{"compound": "GaPO4", "space_group": "C2221", "experiment": "density = 3.26 g/cm³ (orthorhombic (pseudotetragonal), metastable modification, X-ray density)", "method": "r2SCAN", "crystallographic density D_x [g/cm^3]": 3.27, "signed distance to the hull of all other phases (positive above) [meV/atom]": 8, "cohesive energy [eV per atom]": 5.24}
{"compound": "MnVS₂", "space_group": "R3̄m", "method": "HSE06", "calculated VBM–CBM gap [eV]": 1.78}
{"compound": "Bi₂MgI₂", "space_group": "R3̄m", "method": "r2SCAN+rVV10", "magnetic moment [μB per atom]": 0.00}
{"compound": "Ni₂O(CN₂)", "space_group": "P6̄m2", "method": "r2SCAN+rVV10", "maximum local moment m_max [μB]": 1.48, "net magnetization [T]": 0.00, "energy change from FM to the most stable non-FM ordering [meV per magnetic atom]": -155}